Simulation summary

crystal & symmetry & system & theory & shortest O–Ga interatomic distance [Å] & spring constant for stretching between oxygen and the closest gallium atom [eV/Å²] & distance from O to each of its 2nd to 3rd closest Ga neighbors [Å] & O–Ga stretching force constant for the 2nd to 3rd nearest Ga atoms [eV/Å²] \\
\hline
β-gallium oxide & #12 & threefold-coordinated O site with two octahedral Ga neighbors & HSE06 & 1.83 & 12.9 & 1.94 & 5.8 \\